Se substituting for P (Se(P)) (site 1 of 2) in tetragonal AsIn4P2Sb (space group I-4, tetragonal) (1 of 10 replaced) was studied in LDA (remark: doubtful: it includes the strain energy of another functional's geometry), where its substitution energy equals -0.30 eV.

Ga substituting for Al (Ga(Al)) in monoclinic intermetallic Sr3Al2Sn4 (space group C2/m, monoclinic) (1 of 6 replaced) was studied in GGA-PBEsol, where its substitution energy equals -0.13 eV.

Sb substituting for As in In5N2PAs2 (space group Cm) (1 in 6) was studied in HSE, where its substitution energy equals 0.83 eV.

Rh substituting for Os in Li4OsH6 (space group R-3c) (1 in 4) was studied in GGA-PBEsol, where its substitution energy equals 0.37 eV.

Within PET-OMat-S (machine-learned potential), Rh substituting for Pt (Rh(Pt)) in L10 CoPt (1 of 16 replaced) is found to have a substitution energy of 0.26 eV.

Within HSE, La substituting for Y (La(Y)) in tetragonal intermetallic Mg2YPd3 (space group P4/mmm, tetragonal) (1 of 4 replaced) is found to have a substitution energy of 0.64 eV.

O substituting for C (O(C)) in trigonal hafnium zirconium carbide (HfZrC) (space group P3m1, trigonal) (1 of 9 replaced) was studied in vdW-DF2 (remark: doubtful: it includes the strain energy of another functional's geometry), where its substitution energy equals -3.55 eV.

Within PET-OMat-S (machine-learned potential), Pb substituting for Mo (Pb(Mo)) (6-fold site) in monoclinic ordered W0.5Mo4.5Ge3 (space group C2, monoclinic) (1 of 18 replaced) is found to have a substitution energy of 3.98 eV.

Within rev-vdW-DF2, Zn substituting for Hg (Zn(Hg)) in stannite Cu2HgSiTe4 (1 of 5 replaced) (remark: doubtful: it includes the strain energy of another functional's geometry) is found to have a substitution energy of -0.57 eV.

Within r²SCAN, In substituting for Si in gamma-Y2Si2O7 (space group P21/c) (1 in 8) is found to have a substitution energy of 7.84 eV.

Within r²SCAN+rVV10, Sn substituting for Bi (Sn(Bi)) in rhombohedral lanthanum bismuth aluminum oxide (LaBiAl2O6) (space group R3, rhombohedral) (1 of 4 replaced) is found to have a substitution energy of 0.71 eV.

Within HSE, F substituting for O (F(O)) in tetragonal lanthanum copper oxide (La4Cu2O) (space group I4/mmm, tetragonal) (1 of 5 replaced) is found to have a substitution energy of 0.48 eV.

Within SevenNet-l3i5 (machine-learned potential), Pd substituting for Cu (Pd(Cu)) in hexagonal intermetallic La5CuBi3 (space group P63/mcm, hexagonal) (1 of 4 replaced) is found to have a substitution energy of -1.34 eV.

Within r²SCAN, Sb substituting for As in Cu3AsS2Se2 (space group Fmm2) (1 in 4) is found to have a substitution energy of -0.21 eV.

In substituting for Al (In(Al)) in L12 uranium trialuminide (1 of 24 replaced) was studied in HSE (remark: not the ground state; doubtful), where its substitution energy equals 0.21 eV.

Within GGA-PBEsol, Ba substituting for K in KFeF3 (space group Pm-3m) (1 in 8) is found to have a substitution energy of -1.13 eV.

Within r²SCAN, In substituting for Si (In(Si)) (next to 2 Ge and 2 Si) in tetragonal ordered Sn0.1Ge0.3Si0.6 (space group I-4m2, tetragonal) (1 of 30 replaced) (remark: doubtful) is found to have a substitution energy of 0.67 eV.

Ru substituting for Ir (Ru(Ir)) in monoclinic BBa2Ir2Sn2 (space group C2/m, monoclinic) (1 of 8 replaced) was studied in r²SCAN, where its substitution energy equals 0.77 eV.

Ga substituting for In (Ga(In)) in tetragonal barium copper indium sulfide (BaCu2InS4) (space group I-42m, tetragonal) (1 of 4 replaced) was studied in rev-vdW-DF2 (remark: doubtful: it includes the strain energy of another functional's geometry), where its substitution energy equals -0.37 eV.

Within r²SCAN, Ti substituting for Zr (Ti(Zr)) (8-fold site) in hexagonal intermetallic ZrNiCuAl (space group P-6m2, hexagonal) (1 of 8 replaced) is found to have a substitution energy of 0.44 eV.

Li substituting for Ga in AgGaTe2 (space group I-42d) (1 in 8) was studied in BLYP, where its substitution energy equals 0.12 eV.

Pd substituting for Pt (Pd(Pt)) (site 2 of 4) in orthorhombic calcium hafnium platinum phosphide (Ca2HfPt7P3) (space group F222, orthorhombic) (1 of 14 replaced) was studied in HSE, where its substitution energy equals 0.24 eV.

Within MACE-MPA-0 (machine-learned potential), Zn substituting for Cd (Zn(Cd)) in tetragonal cadmium diarsenide (space group I4122, tetragonal) (1 of 8 replaced) is found to have a substitution energy of 0.07 eV.

Within MACE-MPA-0 (machine-learned potential), Mn substituting for Sc (Mn(Sc)) in hexagonal intermetallic Sc3PtGa2Al3 (space group P-62m, hexagonal) (1 of 9 replaced) is found to have a substitution energy of 2.09 eV.